DFT results

* ordered Sn0.25Ge0.75 (R3m), (11-20) surface plane, H-passivated thin film, t = 4.2 Å: PBE electron affinity (EA) 3.41 eV
* β-InSe (P63/mmc), P substituting for Se, 1 in 16: PBE+D3(BJ) (remark: doubtful: the moment doesn't fit the electron count, so bands are partly filled on this k-mesh) total spin magnetic moment of the cell 0.555 μB, max. atomic spin moment m_s 0.071 μB
* TiNbO4 (Cmmm), (010) surface plane, d_slab = 13.6 Å: MACE-MPA-0 (machine-learned potential) surface energy per unit area 0.43 J/m²
* Bi3Sb3Se4Te5 (Cm), two-dimensional structure, 1-layer: PBE+D3(BJ) energy of cleavage 0.41 J/m²
* Sc2PtZn (Fm-3m): PBEsol formation energy per atom -0.82 eV atom⁻¹
* Al2InBSb4 (R3m), (11-20) surface plane, d_slab = 4.2 Å: LDA surface energy per unit area 0.45 J/m²
* NdS (Fm-3m), neutral Nd vacancy, 32-atom cell, S-rich: PBEsol defect formation energy -1.06 eV
* InTe (P63/mmc): LDA (remark: doubtful: it includes the strain energy of another functional's geometry) formation energy per atom -0.28 eV atom⁻¹; vs measured: InTe (I4/mcm): formation enthalpy = -17.2 kcal/mol, or -0.373 eV/atom (298 K)
* GaIn2P3 (I-4m2), (100) surface plane, d_slab = 6.1 Å: PBEsol electron affinity (EA) 4.82 eV
* SnZrTe (P4/nmm), neutral tin vacancy (V_Sn), 24-atom supercell: LDA average outward movement of the atoms coordinating the defect site -0.074 Å, maximum host-atom displacement 0.192 Å
* rock-salt ZrN (Fm-3m), (110) surface plane, d_slab = 11.4 Å: PBEsol DOS near E_F (about ±0.2 eV) 0.412 states/eV per atom
* BaRu2P2 (I4/mmm): PBEsol unit-cell edge length a 4.015 Å, c 11.93 Å